1. amorphous InGaZnO4, O atom (bonded to 2 In and 1 Ga; 2.73 Å from the defect) at an O vacancy holding one H (charge -1; as H on metal; the missing O was bonded to 1 In, 2 Ga and 1 Zn; nearest metals Ga at 1.8 Å, Ga at 2.1 Å, In at 2.3 Å, Zn at 2.4 Å and In at 3.7 Å): LAK on r2SCAN geometries (remark: such values missed their lab check; a learned potential made the glass; metals trap two of the electrons, and in HSE06 such forms are almost never as stable as charge +1) electric quadrupole coupling constant C_Q of the O-17 nucleus 4.38 MHz
2. a-InGaZnO (In:Ga:Zn = 3:1:2), O atom (of a hydroxyl; neighbours In at 2.12 Å (which has 5 O), In at 2.14 Å (5 O); H at 0.981 Å; 0.98 Å from the defect) at interstitial H (charge +1; as a hydroxyl; nearest metals In at 2.6 Å, In at 2.7 Å, In at 2.7 Å, Zn at 2.9 Å and Ga at 3.0 Å): HSE06 on r2SCAN geometries (remark: such values missed their lab check; a learned potential made the glass; the structure isn't a minimum in HSE06) electric quadrupole coupling constant C_Q of the O-17 nucleus 6.69 MHz, asymmetry η$_Q$ of the quadrupole coupling tensor 0.59
3. amorphous In-Ga-Zn oxide (In:Ga:Zn = 1:1:2), O atom (bonded to 1 In and 2 Ga; 2.79 Å from the defect) at an O vacancy (charge 0; the missing O was bonded to 2 Ga and 1 Zn; nearest metals Ga at 1.5 Å, Ga at 1.8 Å, Ga at 3.2 Å, Zn at 3.3 Å and Zn at 3.4 Å): LAK on r2SCAN geometries (remark: such values missed their lab check; a learned potential made the glass; includes a lasting rearrangement of the glass) electric quadrupole coupling constant C_Q of the O-17 nucleus 5.69 MHz
4. amorphous ternary oxide containing indium and zinc in a mole ratio of 1 to 3, O atom (bonded to 4 Zn at 1.93 to 2.04 Å), quenched structure 2, no defects: LAK on r2SCAN geometries (remark: such values missed their lab check; a learned potential made the glass) electric quadrupole coupling constant C_Q of the O-17 nucleus -1.90 MHz
5. In$_2$O$_3$ in the amorphous phase, O atom (bonded to 4 In at 2.09 to 2.31 Å) (the higher in coupling of 2 such), quenched structure 3, no defects: HSE06 on r2SCAN geometries (remark: such values missed their lab check; a learned potential made the glass) electric quadrupole coupling constant C_Q of the O-17 nucleus 3.04 MHz
6. a-InGaZnO (In:Ga:Zn = 2:1:1), O atom (bonded to 2 Ga; to 1 In and 2 Ga without the defect; 3.49 Å from the defect) at an O vacancy (charge +2; the missing O was bonded to 1 In and 2 Ga; nearest metals In at 2.1 Å, Ga at 2.6 Å, Ga at 2.7 Å, Zn at 3.2 Å and In at 3.3 Å): LAK on r2SCAN geometries (remark: such values missed their lab check; a learned potential made the glass) electric quadrupole coupling constant C_Q of the O-17 nucleus 4.59 MHz
7. amorphous Ga2O3, O atom (bonded to 3 Ga; 3.35 Å from the defect) at an O vacancy holding one H (charge +1; as H on metal; the missing O was bonded to 3 Ga; nearest metals Ga at 1.7 Å, Ga at 1.8 Å, Ga at 2.4 Å, Ga at 3.0 Å and Ga at 3.1 Å): HSE06 on r2SCAN geometries (remark: such values missed their lab check; a learned potential made the glass; includes a lasting rearrangement of the glass) electric quadrupole coupling constant C_Q of the O-17 nucleus 4.16 MHz
8. a-InGaZnO (In:Ga:Zn = 1:3:2), O atom (bonded to 2 Ga and 1 Zn at 1.81 to 2.04 Å), quenched structure 5, no defects: HSE06 on r2SCAN geometries (remark: such values missed their lab check; a learned potential made the glass) electric quadrupole coupling constant C_Q of the O-17 nucleus -5.05 MHz